Simulation summary

compound  system  functional  V–Ge nearest-neighbour bond length for charge -1 [Å]  magnitude of the V displacement from its lattice site for defect charge -1 [Å]
zinc-blende Ge$_{0.5}$Si$_{0.5}$  vanadium substitutional on silicon  DFT-r2SCAN  2.43  0.10